Computed values

DFT-r2SCAN gives slip by 1/2[1-10] on (111) in cobalt disilicide (CoSi2) (Fm-3m) (between atomic planes 1.57 Å apart, under 2% tensile biaxial strain in the plane) (remark: not checked against measurements) an unstable stacking-fault energy, also relaxed sideways of 1468 mJ/m² and a normalized displacement at the GSFE curve maximum, with sideways relaxation also allowed of 0.5.

transition-state theory on HSE06-D3(BJ)//r2SCAN+rVV10 predicts that trichloro(cyclopentadienyl)hafnium adsorbed on a full inhibitor layer of acetylacetone (enol) (bound by Hacac + NH2* → C5H7O2* + NH3; 3.4 per nm²), less one molecule per cell, on a-Si3N4 slab terminated by NH2 (4.3 nm⁻²) and NH (4.3 nm⁻²) (1.16 nm² cell, gas at 10 Pa) (remark: not checked against measurements; one patch of a glass that a learned potential made; the slab has a lower form; with estimated vibrations) has a log10 of the equilibrium site occupancy (fraction of sites) by the intact molecule at 250 °C, neglecting reactions of -7.4.

r2SCAN-D4//PBE0-D3(BJ) gives the gas-phase reaction InMe2I → InMeI + Me (remark: not checked against measurements) a bond dissociation enthalpy at 298 K of 229.4 kJ/mol.

HSE06 on r2SCAN geometries predicts that an O atom (bonded to 1 In, 2 Ga and 1 Zn at 1.85 to 2.19 Å) in amorphous 1:2:1 indium-gallium-zinc oxide (defect-free, quenched sample 2) (remark: such values missed their lab check; a learned potential made the glass; the sign means little, as η is near 1) has a C_Q(¹⁷O) of 3.13 MHz.

optB88-vdW//rev-vdW-DF2 predicts that SiI3OC(CH3)(CHC(CH3)(O)) adsorbed on Si-terminated MnP-type RhSi(011) (axes b < a < c) (remark: the same calculation in rev-vdW-DF2 missed its lab check; a lower, chelated state may have been missed) has an adsorption energy ΔE_ads (exothermic negative) of -2.66 eV and a formation energy w.r.t. CH4(g), H2O(g), SiH4(g), HI(g) and H2(g) of 0.04 eV.

HSE06 on r2SCAN geometries predicts that an O atom (bonded to 1 In, 2 Ga and 1 Zn; 3.49 Å from the defect) at interstitial H (charge -1; as a hydroxyl; nearest metals Zn at 2.2 Å, In at 2.6 Å, Ga at 2.6 Å, In at 2.7 Å and In at 2.8 Å) in a-InGaZnO4 obtained at a quenching rate of 3 K ps⁻¹ (remark: such values missed their lab check; a learned potential made the glass; metals trap two of the electrons, and in HSE06 such forms are almost never as stable as charge +1; includes a lasting rearrangement of the glass; the sign means little, as η is near 1) has a C_Q(¹⁷O) of -3.35 MHz.

ωB97M-V//ωB97X-D3(BJ) predicts that gaseous SiCl2(OH)2 (name: dichlorodihydroxysilane) has a Si 3s AO contribution to the excess-electron MO (optimized anion) of 29 %, a Cl 3p AO contribution to the excess-electron MO (optimized anion) of 27 %, a Si 3p AO contribution to the excess-electron MO (optimized anion) of 25 %, an O 2p AO contribution to the excess-electron MO (optimized anion) of 10 %, a share of the attached electron's orbital in the relaxed anion not accounted for by the isolated atoms' occupied shells of 7 % and a root-mean-square (RMS) radius of the orbital occupied by the extra electron in the geometry-optimized anion of 2.0 angstrom.

transition-state theory on HSE06-D3(BJ)//r2SCAN+rVV10 predicts that the reaction O-H* + MoCl5 → O-MoCl4* + HCl (with that O pulled off the surface) on amorphous MoO3 surface bearing 4.1 OH groups per square nanometer, a model of the native oxide on Mo metal (1.46 nm² cell, gas at 10 Pa) (remark: r2SCAN+rVV10 missed its lab check on sticking probabilities; an upper limit; from a constrained structure, not a true saddle; one patch of a glass that a learned potential made; with estimated vibrations) has an activation energy of the reaction from the adsorbed state, from the local Arrhenius slope at 250 °C of 0.84 eV, a log10 of the first-order rate constant for reaction of the adsorbed species, in s⁻¹, at 250 °C of 4.9 and a log10 of the reactive uptake coefficient at 250 °C of -4.4.

r2SCAN+rVV10 predicts that a full inhibitor layer of ethanol (bound by EtOH → C2H5O* + ½ H2) on bare Co(0001) surface (1.47 nm² cell, 5.4 molecules per nm²) has a largest opening diameter after removal of the most weakly bound molecule of 2.7 angstrom, a θ_vdW of 0.95, a maximum pinhole diameter of 0.4 angstrom and a ⟨z_top⟩ of the adsorbed molecules relative to the surface of 4.5 angstrom.

BEEF-vdW on rev-vdW-DF2 geometries gives an ordered monolayer of the aminosilane C16H21NSi (O-H* + R-SiMe2(NMe2) → O-SiMe2R* + HNMe2, R = biphenyl-4-yl) on surface-hydroxylated alpha-Al2O3(0001) with bridged OH groups at an areal density of 15.3 nm⁻² (2.56 molecules per nm², 2 per cell) (remark: not checked against measurements) a monolayer formation energy per molecule from the uncoated substrate and the vapor (negative values favorable) of -0.18 eV.

r2SCAN+rVV10 with its own Born charges and ε∞ predicts that SrZrO3 with the perovskite structure (stress-free, space group Pnma, pseudocubic axes a ≤ b ≤ c, single domain at 0 K and fixed strain) has a static εr (E ∥ a) of 34.6, a static permittivity in the b direction of 32.5 and a static dielectric constant along c of 32.5.

B2GP-PLYP-D3(BJ)//ωB97X-D3(BJ) predicts that the gas-phase dissociation SO2(OH) → SO2 + OH (remark: not checked against measurements) has a BDE at 0 K of 1.08 eV.